C3Ti4 (space group C2/m)
functional: GGA-PBEsol
density of states N(E) averaged over approximately E_F ± 0.2 eV: 0.388 states/eV per atom